Simulation summary

crystal  system  functional  result
first transition state (TS1) for HF2⁻ attack on Si(OH)3-SnH3 (a cluster representing SiGeSn) leading to Si–Sn bond rupture in water  3 further explicit waters, etchant at 1 mol/L, associative path; at this point: Si-F forms  B3LYP-D4/C-PCM  r(Si–Sn_leaving) 2.573 Å; absolute value of the imaginary frequency 104 1/cm; length of the partially formed Si-F bond 2.108 Å; entering group–reaction centre–leaving group angle 80 °
first transition state in the aqueous oxidation of the Si-Sn bond of SiF3-SnH3 (a cluster model of SiGeSn) by H2O2  3 further explicit waters, etchant at 1 mol/L, multistep oxidation; at this point: Si-O forms and H transfer  B3LYP-D4/C-PCM  r(Si–Sn_leaving) 2.580 Å; absolute value of the imaginary frequency 388 1/cm; length of the partially formed Si-O bond 1.966 Å; entering group–reaction centre–leaving group angle 92 °